| Crystal | Symmetry | Case | Method | Remark | Result |
|---|---|---|---|---|---|
| Ge1 Li2 S4 Sn1 | Cm, #8 | under biaxial strain of -1% in the (100) plane | DFT-r2SCAN | - | V/N 21.3 Å3/atom |
| At1 La3 O4 | P4/mmm, #123 | - | DFT-r2SCAN | doubtful | harmonic mean of the directional hole effective masses 2.170 m0 |
| Ag6 Co5 Cu1 | Cmmm, #65 | - | SevenNet-0 (machine-learned potential) | - | Voigt–Reuss–Hill shear modulus 31.18 GPa; Young's modulus E in the Hill approximation 85.52 GPa; isotropic Poisson ratio (VRH) 0.371; polycrystalline P-wave velocity 4.019 km/s; polycrystalline shear wave velocity 1.817 km/s; Debye temperature ΘD from the average sound velocity 248.8 K |
| Cu2 Sb1 Sn1 | P-6m2, #187 | constrained to the Ni₂SnSb lattice | OFR2 | - | theoretical bandgap energy 0.00 eV |